First-principles data

InGaZnO$_4$ (amorphous), O atom (bonded to 3 In; 2.85 Å from the defect) at an O vacancy holding two H (charge 0; as two H on metals; the missing O was bonded to 1 In, 1 Ga and 1 Zn; nearest metals Ga at 1.9 Å, Zn at 2.3 Å, In at 2.5 Å, Ga at 2.8 Å and Ga at 3.1 Å) | LAK on r²SCAN geometries (remark: such values missed their lab check; a learned potential made the glass; includes a lasting rearrangement of the glass) | electric quadrupole coupling constant C_Q of the O-17 nucleus: 3.61 MHz